Simulation summary

| compound | symmetry | case | method | result |
|---|---|---|---|---|
| Hf₂FeSi₂ (hafnium iron silicide) | Immm | double counting: fixed, kelvin: 600 | PBEsol+DMFT at 600 K with a fixed double counting | magnetic-ion contribution to the states at the poorer edge of the DMFT gap (0 if there is no gap or a wide band sets it) 0.0 %; mean persistent Fe moment (DMFT) 0.5 μB |
| MnFe₂O₄ (manganese iron oxide) | Imma | double counting: following, kelvin: 600 | PBEsol+DMFT at 600 K | magnetic-ion contribution to the states at the poorer edge of the DMFT gap (0 if there is no gap or a wide band sets it) 31 % |
| Ca₂CrSbO₆ | P-31c | double counting: following, kelvin: 600 | PBEsol+DMFT at 600 K | magnetic-ion contribution to the states at the poorer edge of the DMFT gap (0 if there is no gap or a wide band sets it) 60 %; mean persistent Cr moment (DMFT) 2.9 μB |
| CaCoH₃ (calcium cobalt hydride) | Pm-3m | double counting: fixed, kelvin: 600 | PBEsol+DMFT at 600 K with a fixed double counting | magnetic-ion contribution to the states at the poorer edge of the DMFT gap (0 if there is no gap or a wide band sets it) 0.0 %; mean persistent Co moment (DMFT) 0.7 μB |
| filled skutterudite SrFe₄Sb₁₂ | - | - | PBEsol+DMFT at 600 K with a fixed double counting | magnetic-ion contribution to the states at the poorer edge of the DMFT gap (0 if there is no gap or a wide band sets it) 0.0 % |
| α-Sr₂CrO₄ | I4/mmm | u: 8.0, double counting: following, kelvin: 600 | PBEsol+DMFT at 600 K with U = 8 eV | magnetic-ion contribution to the states at the poorer edge of the DMFT gap (0 if there is no gap or a wide band sets it) 0.0 % |
| Li2VCoAs2 | P-4m2 | double counting: fixed, kelvin: 600 | PBEsol+DMFT at 600 K with a fixed double counting | magnetic-ion contribution to the states at the poorer edge of the DMFT gap (0 if there is no gap or a wide band sets it) 0.0 % |
| NaMnO₂ (sodium manganese oxide) | Cmc2₁ | double counting: following, kelvin: 600 | PBEsol+DMFT at 600 K | magnetic-ion contribution to the states at the poorer edge of the DMFT gap (0 if there is no gap or a wide band sets it) 59 % |
| Na₅Lu₃Fe₂O₁₀ (sodium lutetium iron oxide) | C2/m | double counting: following, kelvin: 600 | PBEsol+DMFT at 600 K | magnetic-ion contribution to the states at the poorer edge of the DMFT gap (0 if there is no gap or a wide band sets it) 38 % |
| 1T-CoTe₂ | - | double counting: fixed, kelvin: 600 | PBEsol+DMFT at 600 K with a fixed double counting | magnetic-ion contribution to the states at the poorer edge of the DMFT gap (0 if there is no gap or a wide band sets it) 0.0 % |